| Compound | Space group | System | Theory | Remark | Result | measured |
|---|---|---|---|---|---|---|
| VSnS2Se2 | Pm | +4.5% biaxial strain in the (100) plane, other dimensions held | DFT (LDA) | - | magnetic moment 0.07 μB/atom | - |
| Mn<sub>2</sub>BeMgTe<sub>4</sub> | R3m, No. 160 | - | DFT (r2SCAN) | not the ground state | Θ<sub>D</sub> (elastic) 196.4 K | - |
| monoclinic Cu2GeS3 | Cc | - | hybrid DFT (HSE06) | - | lattice parameter along the a axis 6.459 Å; cell length b 11.33 Å; lattice parameter c 6.439 Å; D<sub>calc</sub> 4.399 g/cc; avg. NN distance r<sub>NN</sub> 2.245 Å; conventional-cell β 108.6 deg | a = 5.3 Å (on the paper's own axes), density = 4.413 g/cm³ (monoclinic, calculated from X-ray cell) |
| Sn2MgO3 | Pmn21 | - | HSE06+D3(BJ) | - | theoretical band gap 1.77 eV | - |
| Ag | Fm-3m, No. 225 | -0.75% biaxial strain in the (111) plane | DFT (LDA) | - | density of states within about 0.2 eV of the Fermi energy 0.254 states/eV per atom; ⟨v<sub>F</sub>⟩ 14.51 10⁵ m/s | - |
| BeHgCd<sub>2</sub>Te<sub>4</sub> | Cm, No. 8 | - | DFT (r2SCAN) | - | m<sub>h</sub>* (harmonic average over directions) 0.205 m_0 | - |
| Zn<sub>2</sub>CuBa | R3m, No. 160 | - | DFT (r2SCAN) | - | density of states within about 0.2 eV of the Fermi energy 0.548 states/eV per atom; ⟨v<sub>F</sub>⟩ 5.661 10⁵ m/s; energy relative to the Cmcm phase 6.71 meV atom⁻¹ | - |
| L12 GaFe<sub>3</sub> | - | +0.75% uniaxial strain along [111] | WC | - | magnetic moment 1.75 μB/atom | - |
| rhombohedral Sb<sub>2</sub>Te<sub>3</sub> | - | +3.6% shear strain between [11-20] and [1-100] | M06-SX | - | theoretical smallest valence-to-conduction band gap at the same k-point 0.407 eV | - |
| Zr<sub>3</sub>S<sub>4</sub>Te<sub>2</sub> | P-3m1, No. 164 | - | HSE06+D3(BJ) | - | theoretical band gap 0.00 eV | - |
| ordered GeSe<sub>0.5</sub>Te<sub>0.5</sub> | Pmn2<sub>1</sub>, No. 31 | +2.4% biaxial strain in the (010) plane | DFT (LDA) | - | theoretical smallest valence-to-conduction band gap at the same k-point 0.642 eV | - |
| ordered Ga<sub>0.4</sub>Al<sub>0.6</sub>As<sub>0.2</sub>Sb<sub>0.8</sub> | Cm, No. 8 | - | PBEsol+D3(BJ) | doubtful: it includes the strain energy of another functional's geometry | enthalpy of formation -0.08 eV atom⁻¹ | - |
| CuAgBrI | P3m1, No. 156 | - | QSGW | - | theoretical band gap 3.00 eV | - |
| In<sub>2</sub>Ge<sub>2</sub>Te<sub>7</sub> | Fd-3m, No. 227 | - | DFT (PBEsol) | - | enthalpy of formation 0.14 eV atom⁻¹ | - |
| Au<sub>2</sub>ClF<sub>3</sub> | C2, No. 5 | +3.6% shear strain between [001] and [010] | HSE06+D3(BJ) | - | theoretical smallest valence-to-conduction band gap at the same k-point 0.696 eV | - |
| WLa<sub>4</sub>As<sub>2</sub>Te | P2/m, No. 10 | - | HSE12 | doubtful: the run may have ended in a false, metastable or unconverged electronic or spin state | softest optical mode frequency at q = 0 (negative if unstable) -197.8 1/cm | - |